DFT results

Compound  Space group  Functional  Remark  Average distance from the Pb site to its first coordination shell [angstrom]
Ni$_2$CuPb  P3m1  DFT-PBE  doubtful: the result may have an error that comes from the set-up or the analysis  2.789
GeCPb$_6$  Cm  DFT (r2SCAN)  -  3.053
Pb3Si2C3  Pm  DFT-PBEsol  -  2.548
Pb$_8$S$_2$Se$_5$Te  Pm  rev-vdW-DF2  -  3.041
Pb$_4$S$_2$SeTe  Pm  rev-vdW-DF2  -  2.987
Pb$_4$SSe$_2$Te  Pm  rev-vdW-DF2  -  3.008
ordered PbS$_{0.25}$Te$_{0.75}$  Pm  DFT-PBEsol  -  3.152
Pb$_2$HgZnS$_4$  Cm  DFT-PBEsol  -  2.877
PbSi$_3$C$_2$Ge$_2$  Pm  DFT-PBE  -  2.509
Pb$_3$CGe$_2$  Cm  DFT-PBEsol  doubtful: the result may have an error that comes from the set-up or the analysis  2.481
Pb4SSeTe2  Pm, monoclinic  rev-vdW-DF2  -  3.145
GePb$_2$C$_3$  C2/m  DFT-PBEsol  -  2.586